First-principles data

At the DFT (r2SCAN) level, CoTe2 [Pa-3] shows a Co magnetic moment of 1.13 μ_B and a Te magnetic moment of -0.04 μ_B. According to r²SCAN+rVV10, K2AgBi [Cmcm] has a mean K Bader volume of 24.6 Å³, a mean Ag Bader volume of 35.5 Å³ and a mean Bi Bader volume of 54.2 Å³.